formula & symmetry & case & functional & theoretical min. direct gap [eV] \\
\hline
Li2O & Fm-3m & on the r2SCAN structure & an optimally tuned hybrid & 8.94 \\